PBEsol on HSE06 geometries predicts that substitutional Au on the Al site in wurtzite AlN (charge +1, spin 3/2, about C3v symmetry, nucleus: Al with 4 N at 1.87 to 1.89 Å, 3.17 Å from the atom with the most spin, mean of 6 alike) (remark: the sign means little, as η is near 1) has a quadrupole coupling constant C<sub>Q</sub>(²⁷Al) of -2.89 MHz.
HSE06 predicts that a complex of substitutional Cl on the O site and substitutional Cl on the O site in sapphire (Al<sub>2</sub>O<sub>3</sub>) (charge +1, spin 1/2, about C1 symmetry, nucleus: Al with 3 O at 1.78 to 1.80 Å, part of the defect and with the most spin) (remark: this charge is never the stable one) has a quadrupole coupling constant C<sub>Q</sub>(²⁷Al) of 5.08 MHz, an asymmetry parameter of the electric-field-gradient (EFG) tensor of 0.20, a ∫(ρ↑ − ρ↓) dV over the atom's Voronoi cell of 0.383 electrons, a s contribution to the site's PAW-sphere spin magnetisation of 0.116 electrons, a p-orbital spin population in the atom's PAW sphere of 0.094 electrons and a d-projected spin magnetization within the atom's PAW sphere of 0.024 electrons.